Calculated properties

Compound, Space group, Case, Method, Result
iron copper boride FeCuB₈, C2/m, -, PBEsol, a 6.941 Å; b 3.012 Å; c-axis lattice parameter 7.401 Å; mass density 4.438 g/cm3; ⟨dNN⟩ 1.756 Å; conventional-cell β 95.28 °
copper manganese gallium selenide Cu₂MnGaSe₄, I4̄, uniaxial strain ε = -0.5% along [001], PBEsol, a 5.534 Å; c-axis lattice parameter 11.13 Å; mass density 5.529 g/cm3; ⟨dNN⟩ 2.388 Å; shortest Ga nearest-neighbour distance 2.428 Å; d_max from Ga to its first coordination shell 2.428 Å